Calculated properties

1. CaIrO₃(110) (Cmcm), 9.0 Å thick layer: BLYP E_vac − E_F 4.34 eV
2. PdNi4Cu4 (I4/mmm), (001) surface, 7.1 Å film: HSEsol E_vac − E_F 4.31 eV
3. TiNbFe4 (P-3m1), (10-10) surface, 12.1 Å film: r2SCAN (remark: doubtful) E_vac − E_F 4.27 eV
4. BiGaHf₂Pt₂(110) (I-42d), 4.5 Å thick layer: MS1 E_vac − E_F 4.06 eV
5. Hf₂N(001) (Pnnm), 8.0 Å thick layer: optB88-vdW E_vac − E_F 3.49 eV
6. Ta2W9Mo, (10-10) film, about 8 Å thick ({211} on the underlying cubic axes): HSE12s E_vac − E_F 4.27 eV
7. AsSc₄Se₄(001) (I4/m), 8.1 Å thick layer: PBEsol E_vac − E_F 3.89 eV
8. BaSn3 (P63/mmc), (0001) surface, 10.8 Å film: PBEsol (remark: doubtful) E_vac − E_F 3.74 eV
9. Ca3ZnAl3Sn2 (P-62m), (10-10) surface, 6.3 Å film: HSE06 E_vac − E_F 3.51 eV
10. Nb₈Ta, film with its surfaces parallel to the (100) planes, ~10 Å thick, outermost Nb replaced by Hf: PBEsol E_vac − E_F 3.47 eV
11. Cu₅Rh(110) (P4/mmm), 7.3 Å thick layer: PBEsol E_vac − E_F 4.87 eV
12. As₂Cu₂Sr, film with its surfaces parallel to the (100) planes, slab thickness of about 11 Å, indexed in the ordered cell, Cu atoms nearest the surface replaced with Ni: TASK E_vac − E_F 3.58 eV
13. Hf2ZrCoCu2Al3 (Amm2), (110) surface, 7.5 Å film: PBEsol E_vac − E_F 3.99 eV
14. AlW₂, film with its surfaces parallel to the (11-20) planes, ~13 Å slab cut parallel to {110} of the cubic parent structure, with Ge occupying the outermost Al sites: HSE06 E_vac − E_F 4.81 eV
15. PbS₂, film with its surfaces parallel to the (010) planes, ~10 Å thick, outermost Pb replaced by Ge: LDA (remark: doubtful) E_vac − E_F 4.81 eV
16. V3Al (Cmmm), (010) surface, 8.5 Å film: rMS-RPBEl E_vac − E_F 4.46 eV
17. LaYPt2 (Amm2), (010) surface, 3.8 Å film: PBEsol E_vac − E_F 2.65 eV
18. RuCoNi (Pmm2), (010) surface, 12.5 Å film: vdW-DF-cx E_vac − E_F 4.64 eV
19. Co₂Ni, film with its surfaces parallel to the (001) planes, ~10 Å slab cut parallel to {100} of the cubic parent structure, with Fe occupying the outermost Co sites: PBEsol E_vac − E_F 4.74 eV
20. Pd(0001) (R-3m), 13.6 Å thick layer: r2SCAN E_vac − E_F 5.24 eV; vs experiment: Pd (Fm-3m): work function 5.1 eV
21. ZrAgAl (Cmcm), (001) surface, 10.8 Å film: HISS E_vac − E_F 3.87 eV
22. Al₄CoNi₄Ti(010) (Cm), 8.1 Å thick layer: vdW-DF2 E_vac − E_F 4.49 eV
23. PdSc₂Zr(110) (P4/mmm), 7.0 Å thick layer: r²SCAN+SOC E_vac − E_F 3.43 eV
24. CoRuSi₂Ti₂(100) (Pmn2₁), 3.8 Å thick layer: HSEsol E_vac − E_F 4.08 eV
25. AgW(100) (Cmme), 7.9 Å thick layer: LDA E_vac − E_F 4.39 eV
26. Al₃CuGe₂Mg₃(10-10) (P-62m), 17.4 Å thick layer: AM05 E_vac − E_F 3.59 eV
27. CHf₂N₂Nb₂(010) (Imm2), 11.1 Å thick layer: vdW-DF3-opt1 E_vac − E_F 3.54 eV
28. PdSe₆WZr, neutral W on the Se site (W_Se) (site 3 of 6) in a sheet, 27-atom host supercell: PBEsol E_vac − E_F 5.00 eV
29. Ge₂NdRu₂(100) (I4/mmm), 4.2 Å thick layer: TASK E_vac − E_F 3.92 eV
30. Hf3AuCu2Zn3 (P-62m), (10-10) surface, 12.0 Å film: HSE06 E_vac − E_F 3.88 eV
31. Br₄Cl₂IrK₂(001) (C2/m), 11.7 Å thick layer: r2SCAN E_vac − E_F 6.02 eV
32. La₂PPd₆, film with its surfaces parallel to the (0001) planes, around 11 Å in thickness, indices relative to the ordered structure's axes: r2SCAN E_vac − E_F 4.22 eV